DFT results

[HSE06 hybrid DFT] trigonal Li1 Na1 S4 Sc2 (No. 156), at 4 GPa: calculated direct band gap = 3.417 eV